Computed values

- CsPS3 (Immm, orthorhombic): PBEsol elastic Debye temperature 137.3 K
- Sr4SiGeO8 (F222): rigid-ion Morse (force field) elastic Debye temperature 326.1 K
- SrMgNiGa (R3m, rhombohedral): PBEsol elastic Debye temperature 269.7 K
- SrPdH2 (R-3m): BEEF-vdW elastic Debye temperature 207.0 K
- Zr2N (R-3m, rhombohedral): PBEsol elastic Debye temperature 299.3 K
- FrPtH (Cmcm): HSE06 elastic Debye temperature 103.8 K
- MgHgIn2F10 (P-1): PBEsol elastic Debye temperature 246.5 K
- NiWSe4 (P2/c, monoclinic): PBEsol elastic Debye temperature 260.7 K
- Ca2CdSe3 (Immm, orthorhombic): PBEsol elastic Debye temperature 184.2 K
- ordered Sc0.5In0.5N (Cmmm, orthorhombic): r2SCAN elastic Debye temperature 626.7 K
- Ti2PdSi2 (Immm, orthorhombic): PBEsol elastic Debye temperature 539.8 K
- ordered Hf0.5Ti0.5Al (P4/mmm, tetragonal): PBEsol elastic Debye temperature 406.1 K
- Cs2BaCa2Se4 (C2/m, monoclinic): PBEsol elastic Debye temperature 146.2 K
- BaYAgSe3 (Cmcm, orthorhombic): PBEsol elastic Debye temperature 228.3 K
- MgNbZnNi (F-43m, cubic): PBEsol elastic Debye temperature 386.0 K
- Cs2NaAsBr2Cl4 (I4/mmm): MACE-MPA-0 (machine-learned potential) elastic Debye temperature 176.0 K
- In2S2Te (Immm, orthorhombic): PBEsol elastic Debye temperature 212.3 K
- LaZnPO (R-3m, rhombohedral): HSE03 elastic Debye temperature 393.5 K
- LaTi2Zn (P4mm): PBEsol elastic Debye temperature 301.1 K
- LaCo2PtAl2 (Cccm): PET-OMat-S (machine-learned potential) elastic Debye temperature 365.8 K
- wolframite-type scandium orthoniobate (P2/c, monoclinic): r2SCAN elastic Debye temperature 559.6 K
- Sc4GeO8 (C2/m, monoclinic): PBEsol elastic Debye temperature 538.8 K
- ZnAl2SeTe3 (P1, triclinic): PBEsol elastic Debye temperature 228.0 K
- NaLiSc2Te4 (I-4, tetragonal): PBEsol elastic Debye temperature 101.7 K